Simulation summary

Hf3ZrC2N2 (space group R3m), neutral Hf vacancy (site 3 of 3), 32-atom cell by r2SCAN+SOC => D(E) averaged from about 0.4 eV below to about 0.4 eV above EF 0.163 states/eV per atom
ScFe5Ga7 (space group No. 44), neutral hydrogen interstitial, supercell size: 26 atoms by r2SCAN => D(E) averaged from about 0.4 eV below to about 0.4 eV above EF 0.411 states/eV per atom, electron spin polarization in an energy window around EF -19.99 %, net μ_spin per cell 22.59 μ_B, maximum spin magnetic moment on a single atom 2.703 μ_B
Mg9LaRh3 (space group P-1), neutral Mg vacancy (next to 1 La, 6 Mg and 3 Rh), 26-atom cell by rev-vdW-DF2 => D(E) averaged from about 0.4 eV below to about 0.4 eV above EF 0.528 states/eV per atom
SrCu4Sn2 (space group No. 140), calcium substituting for strontium, substitution level 1/4 by r2SCAN => D(E) averaged from about 0.4 eV below to about 0.4 eV above EF 0.265 states/eV per atom
Mo2Ru3Co2 (space group P3m1) by BLYP (remark: doubtful) => D(E) averaged from about 0.4 eV below to about 0.4 eV above EF 1.075 states/eV per atom, electron spin polarization in an energy window around EF -3.34 %, maximum spin magnetic moment on a single atom 1.454 μ_B
PtTeSe4 (space group C2/m), P substituting for Se (2-fold site), 1 in 24 by rVV10 => D(E) averaged from about 0.4 eV below to about 0.4 eV above EF 0.377 states/eV per atom
InAu2Bi (space group No. 6), neutral bismuth vacancy, supercell size: 24 atoms by r2SCAN => D(E) averaged from about 0.4 eV below to about 0.4 eV above EF 0.382 states/eV per atom
TaW2MoP4 (space group No. 187) by rev-vdW-DF2 => D(E) averaged from about 0.4 eV below to about 0.4 eV above EF 0.404 states/eV per atom